DFT results

| Compound | Symmetry | Functional | Remark | Result |
|---|---|---|---|---|
| CsCP | R3m | HISS+SOC | doubtful | direction-averaged hole mass m_h (harmonic mean) 2.159 m_e |
| MoTa2W3 | Amm2 | GGA-PBEsol | - | K_0 279 GPa |
| Mg2Pd2Al | Immm | TASK | - | mean density of states in a window of roughly ±0.2 eV centred on E_F 0.332 states/eV per atom |
| BaVNiSb2 | I-4m2 | r²SCAN | - | mean density of states in a window of roughly ±0.2 eV centred on E_F 0.482 states/eV per atom; spin polarisation near the Fermi level 8.85 %; largest local spin magnetic moment μ_spin 2.055 μB |